Computed values

Formula	Space group	Case	Theory	Remark	Result	lab value
hexagonal BaPdP	P6$_{3}$/mmc, hexagonal	-	TPSS	-	computed band gap 0.0 eV	-
orthorhombic HgCd$_{3}$Te$_{4}$	Amm2, orthorhombic	in the unit cell of HgZn$_{3}$Te$_{4}$	DD-RSH-CAM	-	computed smallest direct gap 1.620 eV	Cd0.75Hg0.25Te (alloy, F-43m): optical gap 1.03 eV (film, electrodeposited, annealed at 300 C, optical absorption)
triclinic Cs$_{2}$KRbAgAuP$_{2}$	P1, triclinic	-	DFT (PBEsol)	-	hole mass (harmonic mean over directions) 1.422 m_e; shear modulus (Hill average) 9.15 GPa; Young's modulus (Hill average) 24.07 GPa; highest zone-centre vibration of the computed cell 300.5 cm⁻¹; energy of mixing from Cs2KRbAu2P2 and Cs2KRbAg2P2 in the Pm structure -1.792 meV/atom; Poisson's ratio (Hill average) 0.315	-
trigonal Pb$_{2}$SnS$_{2}$Te	P$\bar{3}$m1, trigonal	-	PET-OMAD-S (machine-learned potential)	-	energy of formation -0.4 eV per atom	-
tetragonal Rb$_{2}$MgI$_{4}$	I4/mmm, tetragonal	-	r2SCAN meta-GGA	-	computed smallest direct gap 3.512 eV	-
cubic NiLi$_{7}$	Fm$\bar{3}$m, cubic	-	PET-OMat-S (machine-learned potential)	without LO-TO splitting	top optical phonon 471 cm⁻¹	-
trigonal Al$_{3}$BN$_{2}$P$_{2}$	P3m1, trigonal	-	vdW-DF-cx	-	density of states within about 0.2 eV of the Fermi level 0.061 states/eV per atom	-
Na2ZnSnSe2S2	C2	-	DFT (PBEsol)	-	transverse speed of sound in a polycrystal 1.313 km/s; elastic Debye temperature 149.1 K	-
ZrNiB4	Cmmm	-	HSE06 hybrid DFT	doubtful: it includes the strain energy of another functional's geometry	energy of formation -0.6 eV per atom	-
Zr2HfN	P63/mmc	-	PET-OMAD-S (machine-learned potential)	-	volume 17 Å³ per atom	-
cubic Cs$_{2}$LiAlCl$_{6}$	Fm$\bar{3}$m, cubic	-	r2SCAN meta-GGA	-	mean electron mass 0.54 electron masses	-
WNbCSi	Pmm2	on the lattice of WMoCSi	r2SCAN meta-GGA	-	density of states within about 0.2 eV of the Fermi level 0.543 states/eV per atom; mean Fermi velocity 3.697 10⁵ m/s; Drude plasma energy (mean over directions) 4.594 eV; resistivity times mean free path, ρλ (mean over directions) 11.06 10⁻¹⁶ Ω m²	-
BeCd3S2Se2	R3m	-	HSE06 hybrid DFT	without LO-TO splitting	top optical phonon 600 cm⁻¹	-
tetragonal Al$_{2}$AsSb	P4/nmm, tetragonal	-	AM05	without LO-TO splitting	top optical phonon 276 cm⁻¹	-
CdCo2P2	I4/mmm	+0.75% biaxial strain in the (100) plane	WC	-	density of states within about 0.2 eV of the Fermi level 0.629 states/eV per atom	-
ZrPtGe	F-43m	-	PBEsol on HSE06 bands+SOC	-	electron mobility at 300 K (mean over directions) 65.54 cm²/(V s); hole mobility at 300 K (mean over directions) 180.7 cm²/(V s)	-
rhombohedral ScFClI	R3m, rhombohedral	-	rVV10	-	energy of formation -2.5 eV per atom	-
AgBSe2	Cc	at 2 GPa	PET-MAD-S 1.6 (machine-learned potential)	-	volume 22 Å³ per atom	-
orthorhombic Pd$_{2}$B	Pnnm, orthorhombic	uniaxial [001] strain of -1%	PET-OMat-S (machine-learned potential)	-	energy relative to the unstrained cell 0.629 meV/atom; uniaxial stress, positive in tension -1.561 GPa	-
hexagonal Ge$_{3}$C	P6$_{3}$mc, hexagonal	-	r2SCAN+rVV10	-	volume 17 Å³ per atom	-
cubic InB$_{3}$N$_{4}$	P$\bar{4}$3m, cubic	-	DFT (PBEsol)	-	lowest optical phonon at the zone centre (negative if imaginary) 271.3 cm⁻¹; mean electronic relative permittivity 5.659; mean lattice thermal conductivity at 300 K 15.86 W/(m K); mean lattice thermal conductivity at 300 K with a single isotope of each element 16.01 W/(m K); long-wavelength refractive index (mean over directions) 2.379; birefringence (extraordinary less ordinary index) 0.000	-
hexagonal Mo$_{2}$Nb$_{3}$N$_{5}$	P$\bar{6}$m2, hexagonal	-	HSEsol	-	computed band gap 0.0 eV	-
orthorhombic TiRu$_{2}$RhAl$_{2}$	Cmmm, orthorhombic	uniaxial [010] strain of +1.2%	HSE06 hybrid DFT	-	lowest optical phonon at the zone centre (negative if imaginary) 140.4 cm⁻¹	-
MgMnPd4Au2N2	I4/mmm	-	DFT (PBEsol)	not the ground state; without LO-TO splitting	top optical phonon 623 cm⁻¹	-
monoclinic AlSbO$_{4}$ (aluminum antimonate)	P2$_{1}$/c, monoclinic	-	DFT (PBEsol)	without LO-TO splitting	top optical phonon 788 cm⁻¹	-
monoclinic Mn$_{2}$Fe$_{2}$PdNi	P2/m, monoclinic	-	r2SCAN meta-GGA	without LO-TO splitting	top optical phonon 287 cm⁻¹	-
tetragonal MgZn$_{4}$Te$_{5}$	I$\bar{4}$m2, tetragonal	-	DFT (PBEsol)	-	bulk modulus 47 GPa	-
TiPt2S2Se4	P3m1	at 4 GPa	DFT-LDA	-	computed band gap 0.0 eV	-
RbAg2AuS2	C2/m	-	PET-OMat-S (machine-learned potential)	-	bulk modulus 10 GPa	-
tetragonal Ti$_{3}$Mn$_{2}$Pd	P4/mmm, tetragonal	-	DFT (PBEsol)	without LO-TO splitting	top optical phonon 361 cm⁻¹	-
rock salt sodium bromide	-	+2% [110] uniaxial strain, lateral dimensions fixed	HSE06@PBE	-	computed smallest direct gap 5.200 eV	unstrained NaBr (NaCl structure, Fm-3m): band gap 7.5 eV
orthorhombic BaCaZnTe$_{3}$	Cmcm, orthorhombic	under +4.5% shear between [001] and [100]	HSE06 hybrid DFT	-	computed band gap 2.0 eV	-